Compound, Space group, Case, Method, γ_surf [J/m^2]
CuN2H6Br, C2/c, "(110) face, outermost layer 2 H, subsurface Br", r²SCAN+rVV10, 0.24
LaBaSi2, Cmcm, "(021) face, outermost layer La, subsurface Si", r²SCAN, 0.64
Ba2TeF2, I4/mmm, "(001) surface, ending in half a plane of Te over Ba", r²SCAN+rVV10, 0.75
titanium monoxide (TiO), P-62m, "(10-11) face, outermost layer O, subsurface Ti", r²SCAN, 1.73
MoAgBa2O6, C2/m, "(20-1) face, outermost layer half a layer of Ag, subsurface BaO2", r²SCAN, 0.66
IrNdSi, P213, "(100) face, outermost layer Si, subsurface Nd", r²SCAN, 1.61
IrSc2BiO8, Cmmm, "(010) face, outermost layer 2 O, subsurface BiSc2IrO4", r²SCAN, 0.74
OsNd2NaO6, P21/c, "(001) face, outermost layer half a layer of Nd, subsurface O, O, O, NaOs, O, O, O, 2 Nd and O", r²SCAN, 1.73
Sn2Zr5C3, R-3m, "(01-12) face, outermost layer Sn, subsurface Zr, Zr, C and ZrC", r²SCAN, 1.69
Zn2Au2MgSc, P-3m1, "(10-10) face, outermost layer AuZn, subsurface ScMg", r²SCAN, 1.50
Co3TmB2, P6/mmm, "(0001) face, outermost layer half a layer of Co, subsurface TmB2", r²SCAN, 2.75
RuBaO4F, P-1, "(001) face, outermost layer 2 O, subsurface Ru", r²SCAN, 0.26
PrSO4Cl, P21/c, "(11-2) face, outermost layer O, subsurface O", r²SCAN, 0.41
Pd3Se, Cmcm, "(112) face, outermost layer Pd, subsurface Se", r²SCAN, 0.84
Sn2Cu2Gd, P4/nmm, "(100) face, outermost layer Sn2Cu2Gd, subsurface Sn2Cu2Gd", r²SCAN, 0.99
perovskite RuYO3, -, "(001) face, outermost layer 2 O, subsurface O", r²SCAN, 1.68
GaCo5, C2/m, "(010) face, outermost layer half a layer of CoGa, subsurface 2 Co", r²SCAN, 2.23
Hf5Si3N, P63/mcm, "(11-22) face, outermost layer Si, subsurface 2 Hf", r²SCAN, 2.02
VMgF6, P-1, "(101) face, outermost layer F, subsurface 2 F", r²SCAN+U, 0.32
MnCrF4, P21/c, "(010) surface, ending in F over F and MnCr", r²SCAN+U, 0.68
rubidium ruthenate (Rb2RuO4), Pnma, "(001) face, outermost layer Rb, subsurface 2 O", r²SCAN, 0.23
scheelite zirconium germanate, -, "(110) face, outermost layer O, subsurface O and ZrGe", r²SCAN, 1.55
MoTi3C4, R-3m, "(0001) face, outermost layer half a layer of Mo, subsurface C", r²SCAN, 3.51
BiLaO4, C2/c, "(11-1) face, outermost layer O, subsurface Bi", r²SCAN, 1.14